First-principles data

formula & system & method & remark & Arrhenius activation energy of desorption of the gaseous product (250 °C) [eV] & log10 of the prefactor of desorption of the gaseous product in s⁻¹ (250 °C) & log10 of the rate constant of desorption of the gaseous product in s⁻¹ (250 °C) \\
\hline
a-SiO2 (4.1 OH/nm²) & reaction O-H* + HfCp(NMe2)3 → O-Hf(C5H5)(NMe2)2* + HNMe2 (HfCp(NMe2)3 = (cyclopentadienyl)tris(dimethylamido)hafnium) at a full inhibitor layer of 1,2,4-triazole (bound by triazole + OH* → C2H2N3* + H2O; 3.4 per nm²), less one molecule per cell,, lateral cell area 1.45 nm², under 10 Pa of gas & transition-state theory on r²SCAN+rVV10 & not checked against measurements; one patch of a glass that a learned potential made; the slab has a lower form; with estimated vibrations & 0.70 & 19.1 & 12.4 \\